First-principles data

B3LYP-D4/C-PCM with no outer waters predicts that [Rh(NH3)(H2O)5]3+ in water (octahedral, spin multiplicity 1) has a highest harmonic wavenumber of 3777 cm-1. B3LYP-D4/C-PCM with no outer waters predicts that the [Sc(C6H6O7)(H2O)4]⁺ cation in water (distorted pentagonal bipyramidal, singlet, ligand bound by 1 alcohol OH and 2 carboxyl O, protonated at carboxyl O and coordinated alcohol O; ligand, in any protonation state: citrate) has a highest harmonic wavenumber of 3828 cm-1. B3LYP-D4/C-PCM with no outer waters gives aqueous [TeO(C6H5O7)(OH)3]²⁻ (octahedral, singlet, ligand bound by 1 alcohol O and 1 carboxyl O, protonated at carboxyl O; ligand, in any protonation state: citrate) a highest harmonic wavenumber of 3731 cm-1. B3LYP-D4/C-PCM with no outer waters predicts that the uncharged aqueous species [VO(C6H4O2)(H2O)3] (distorted octahedral, doublet, ligand bound by 2 phenolic O; ligand, in any protonation state: catecholate) has a highest harmonic wavenumber of 3837 cm-1. B3LYP-D4/C-PCM with no outer waters predicts that the [La(SO4)(H2O)8]⁺ cation in water (capped square antiprismatic, singlet, ligand bound by 1 sulfuryl O; ligand, in any protonation state: sulfate) has a highest harmonic wavenumber of 3840 cm-1. B3LYP-D4/C-PCM with no outer waters gives the uncharged aqueous species [Hg(C2H3O2)2(H2O)2] (distorted seesaw, singlet, ligand bound by 2 carboxyl O; ligand, in any protonation state: acetate) a highest harmonic wavenumber of 3837 cm-1. B3LYP-D4/C-PCM with no outer waters gives the aqueous species Fe(C3H2O4)(OH)(H2O)2⁻ (trigonal bipyramidal, quintet, ligand bound by 2 carboxyl O; ligand, in any protonation state: malonate) a highest harmonic wavenumber of 3837 cm-1. B3LYP-D4/C-PCM with no outer waters predicts that aqueous [Sc(SO4)(OH)(H2O)5] (pentagonal bipyramidal, singlet, ligand bound by 1 sulfuryl O; ligand, in any protonation state: sulfate) has a highest harmonic wavenumber of 3839 cm-1. B3LYP-D4/C-PCM with no outer waters gives the [Pb(C3H3O4)(H2O)3]⁺ cation in water (roughly square pyramidal, singlet, ligand bound by 2 carboxyl O, protonated at carboxyl O; ligand, in any protonation state: malonate) a highest harmonic wavenumber of 3830 cm-1. B3LYP-D4/C-PCM with no outer waters gives the aqueous species Mn(C6H4O2)(OH)(H2O)2⁻ (distorted trigonal bipyramidal, sextet, ligand bound by 2 phenolic O; ligand, in any protonation state: catecholate) a highest harmonic wavenumber of 3836 cm-1.